Q: What does r2SCAN on r2SCAN+rVV10 geometries give for a free-standing (100) film of 8 cation layers cut from antipolar orthorhombic (Pbca) HfO2 (indexed on a 10.0 × 5.2 × 5.0 Å cell, bare) (remark: not checked against measurements)?
A: The γ$_{surf}$ (mean of both faces) is 2.11 J m-2, the excess energy over the monoclinic bulk crystal (space group P21/c) is 477.1 meV per cation, the polymorph energy of the bulk from which the slab was cut, measured from the monoclinic (P21/c) bulk is 44.1 meV per cation and the absolute value of the vacuum-level discontinuity across the film is 0.00 eV.

Task: estimate the one-shot HSE06 on r2SCAN+rVV10 orbitals and geometries result for a substrate-free ZrO$_{2}$ film 6 cation layers thick, cut parallel to the (001) plane of the monoclinic P21/c crystal (with 2 × (O replaced by 2 F) on each face per 27 Å² cell) (remark: not checked against measurements).
Answer: γ$_{surf}$ (mean of both faces, relative to the crystal and free HF and H2O at 0 K) -0.97 J m-2, ΔE vs. bulk m-phase (P21/c) and free HF and H$_{2}$O at 0 K -270.5 meV per cation, reaction energy relative to the bare film per O replaced by 2 F, consuming HF and releasing H$_{2}$O (negative if favorable) -2.048 eV and ionization potential change ΔI compared with the bare slab (bulk valence band top to vacuum level, both faces averaged) 1.71 eV

Task: estimate the r2SCAN+rVV10 result for a substrate-free Hf$_{0.5}$Zr$_{0.5}$O$_{2}$ film 6 cation layers thick, cut parallel to the (010) plane of the monoclinic P21/c crystal (Hf and Zr in alternate planes, with 1 HCl taken up on each face per 27 Å² cell) (remark: not checked against measurements).
Answer: γ$_{surf}$ (mean of both faces, relative to the crystal and free HCl at 0 K) 0.90 J m-2, energy with respect to the bulk monoclinic (P21/c) phase and isolated HCl at 0 K 247.2 meV per cation and integral adsorption energy per HCl, starting from the uncovered film (negative for exothermic uptake) -1.315 eV